r2SCAN+rVV10 gives an isolated Cu adatom on Pt(111) (remark: the program warned about an electronic state) a distance to the closest Pt atom at the transition state for the easiest surface hop of 2.40 Å, a height above the topmost atom of the clean surface at the saddle point of the lowest-barrier hop of 1.84 Å, a Bader charge in the transition state (TS) of the easiest hop of 0.39 e and an absolute value of the Hirshfeld-projected spin moment on the adatom, easiest-hop TS of 0.00 μB.